{"compound": "Co (cobalt)", "space_group": "P6₃/mmc", "system": "interstitial H diffusion, ferromagnetic, highest transition state on the 3D diffusion path, H with 3 Co neighbors", "method": "RPBE", "shortest H-Co distance [Å]": 1.58, "distance of H from the nearest ideal Co site [Å]": 1.45, "length of H's hop [Å]": 1.54}